First-principles data

| formula | symmetry | case | theory | remark | DOS within ~0.2 eV of E<sub>F</sub> [states/eV per atom] |
|---|---|---|---|---|---|
| Ca<sub>3</sub>Zr<sub>3</sub>Sn<sub>2</sub>C<sub>2</sub> | P-4m2 | biaxially strained by +0.5% in the (100) plane | SCAN | - | 0.492 |
| Cd<sub>5</sub>S<sub>3</sub>Se<sub>2</sub> | R-3m | - | WC | doubtful | 0.108 |